DFT results

r2SCAN+rVV10 shifted to the HSE06 gap gives RbSnClF2 [Cm] a photon energy at which the direct absorption coefficient reaches 1 μm⁻¹ of 4.78 eV, a calculated optical absorption onset relative to E_g of 0.30 eV, a photon energy at which the direct absorption coefficient reaches 10 μm⁻¹ of 5.04 eV, an α_direct at λ = 589 nm of 0.00 per μm and a maximum theoretical PV efficiency for a 0.5-micrometer-thick absorber (direct absorption only) of 0.0 %.